Calculated properties

DFT-PBEsol gives a neutral Ca vacancy in CaIn5O8 in F-43m (56-atom cell) a DOS within ~0.4 eV of EF of 0.041 states/eV per atom.

r2SCAN+rVV10+SOC gives a sheet of Sb6S4Te5 in Cm (1 layer) (remark: doubtful) an IP of 5.21 eV.

r2SCAN+rVV10 gives the (010) surface of alpha-RuP4 in P21/c (11.6 Å film) (remark: doubtful: it includes the strain energy of another functional's geometry) a specific surface energy of 2.15 J m-2.

DFT-PBEsol gives Zr₃TiPt₄Pd₈ in I4/mmm an atomic volume of 15.4 Å3/atom.

DFT-PBEsol predicts that CaY₂Te₃ in P3̄m1 has a DOS within ~0.4 eV of EF of 0.409 states/eV per atom.

DFT-PBEsol gives a Pb-for-Sb substitution in half-Heusler ZrRhSb (dopant: Pb, 25%) a calculated max. energy gap near EF of 1.109 eV and a calculated energy separation between the highest filled and lowest empty states of 0.000 eV.

SG4 predicts that Hf₂TiPd₂Ni₂As₄ in Pm has an atomic volume of 16.0 Å3/atom.

r2SCAN+D3(BJ)-ATM+SOC predicts that K₃BAs₂(110) surface in C2/c (thickness t = 6.3 Å) has a conduction band minimum below the vacuum level of 1.43 eV.

DFT-HSE06 gives MgLa₂O₄(110) surface in Cmce (thickness t = 7.5 Å) a calculated band gap of 4.21 eV.

DFT-PBEsol gives an Al-for-B substitution (3-fold site) in Nb₃B₄ in C2/m (substitution level 1/20) a DOS within ~0.4 eV of EF of 0.300 states/eV per atom.

r2SCAN+rVV10 predicts that MgZnTe₂(110) surface in I4̄2d (thickness t = 11.1 Å) has a specific surface energy of 0.45 J m-2.

HSE03 gives HgN₂(010) surface in C2/m (thickness t = 8.7 Å) an IP of 4.91 eV.

WC predicts that a Pd-for-Sn substitution in fluorite-type PtSn₂ (substitution level 1/16) (remark: doubtful: it includes the strain energy of another functional's geometry) has a substitution energy E_sub of 0.32 eV.

DFT-HSE06 gives MnCdAl₄O₈ in F4̄3m a calculated band gap of 3.94 eV.

DFT-r2SCAN gives Zr₂InAl(110) surface in P4/mmm (thickness t = 6.5 Å) a mean nearest-neighbour distance of 2.984 Å, a slab thickness between the outermost nuclei of 4.483 Å and a minimum interatomic distance of 2.902 Å.

r2SCAN+SOC predicts that CaMgIn in I4/mmm has a DOS within ~0.4 eV of EF of 0.570 states/eV per atom.

DFT-r2SCAN gives Ba2Ag4Zn3Ga in P-4m2 a unit-cell edge length a of 4.724 Å and a c of 10.46 Å.

r2SCAN+rVV10 predicts that an ultrathin sheet of Zr₂Sn₃S₇Se₃ in Cm (1 layer thick) (remark: doubtful: it includes the strain energy of another functional's geometry) has a formation energy per atom of -0.95 eV per atom.

WC gives YZr₅Zn₆(001) surface in Immm (thickness t = 21.2 Å) (remark: doubtful: it includes the strain energy of another functional's geometry) a specific surface energy of 2.05 J m-2.

PET-MAD-S 1.6 (machine-learned potential) predicts that BaPt2GeBi in P21/m has a formation energy per atom of -0.75 eV per atom.

DFT-HSE06 predicts that Rh₂CuAl₃(101) surface in P4/mmm (thickness t = 11.2 Å) (remark: doubtful: it includes the strain energy of another functional's geometry) has a specific surface energy of 2.36 J m-2.

DFT-r2SCAN predicts that Co substituting for Ir (site 2 of 2) in Mg2Ir3Zn3 in Amm2 (1 in 9) (remark: doubtful: the run may have ended in a false, metastable or unconverged electronic or spin state) has a ⟨d⟩ from the doped site to its 12 NNs of 2.744 Å and a relative change in volume per atom of -0.174 %.

HSE06+D3(BJ) predicts that NbW₃S₇Te in P3m1 has a DOS within ~0.4 eV of EF of 0.185 states/eV per atom.

r2SCAN+rVV10 gives Sc₃Pd₂Ni in P4/mmm a DOS within ~0.4 eV of EF of 0.634 states/eV per atom.

DFT-r2SCAN gives Ni4Cu in C2/m a longitudinal wave velocity of the polycrystalline aggregate of 5.941 km s⁻¹, a shear sound speed (polycrystalline) of 3.140 km s⁻¹ and a ΘD (elastic) of 474.6 K.

vdW-DF2 predicts that a neutral Pd vacancy (site 3 of 3) in Sr₂Pd₄P₃Sb in P4̄m2 (30-atom cell, μi = μi(pure element)) (remark: doubtful: it includes the strain energy of another functional's geometry) has a formation enthalpy of 0.02 eV.

BEEF-vdW predicts that Zr₄Ru₅Ga in P4/mmm has a DOS within ~0.4 eV of EF of 0.326 states/eV per atom.

DFT-r2SCAN gives PdAg₃(0001) surface in P6₃/mmc (thickness t = 11.6 Å) a mean nearest-neighbour distance of 2.826 Å, a slab thickness between the outermost nuclei of 9.367 Å and a minimum interatomic distance of 2.795 Å.

DFT-HSE06 predicts that a P-for-N substitution (site 3 of 4) in Ta₃W₃C₂N₄ in P3m1 (substitution level 1/16) has a DOS within ~0.4 eV of EF of 0.127 states/eV per atom.

HSE12s+SOC gives a sheet of HfSeH2 in R-3m (1 layer) an IP of 6.06 eV.

DFT-r2SCAN gives YSc₂Pd₄Zn(112̄0) surface in R3̄m (thickness t = 11.4 Å) a WF of 3.59 eV.

r2SCAN+rVV10 gives WSnS₄ in P1 a DOS within ~0.4 eV of EF of 0.335 states/eV per atom, a shear modulus (VRH average) of 23.29 GPa, an isotropic Young's modulus in the Voigt–Reuss–Hill (VRH) scheme of 58.44 GPa and a Poisson's ratio νH in the Hill approximation of 0.254.